First-principles data

Crystal, Symmetry, System, Functional, Theoretical lowest direct bandgap [eV]
CO2, P42/mnm, at 9 GPa, DFT-LDA, 1.700
tetragonal Ge2SiSn, P-4m2, -, HSE, 0.558
monoclinic Hg3Mg3SSe5, Cm, -, HSE06@PBE, 1.123
ZrSn3S8, R-3m, -1% uniaxial strain along [0001], HSE06@PBE, 1.585
trigonal BLiS2, P3m1, -, GW (G0W0@PBE), 2.517
GeS2, -, "nanosheet, both in-plane lattice constants changed by -0.8%", HSE, 2.823
BaSrSb4O12, P2/m, -, vdW-DF2, 2.935
Hf2S5Se3Zr2, -, nanosheet, HSE, 1.535
rhombohedral BiFeO3, -, -, DFT-LDA, 0.704
Al2InGaO6, R3, -, r²SCAN, 4.059
OsTeSe, Pmn21, -, HSE, 1.564
rhombohedral Li2O6SbTa, R-3, -, DFT-LDA, 3.198
Zn2As3I, C2/c, -1.5% uniaxial strain along [010], HSE06@PBE, 1.929
monoclinic GeSSeSn, Pm, "(001) plane strained biaxially by +2%, remaining dimensions unchanged", HSE06@PBE, 1.435
tetragonal hafnium tin oxide HfSnO4, P-4m2, -, PBE0@PBE, 4.102
rhombohedral STeW, R3m, -, DFT-LDA, 1.673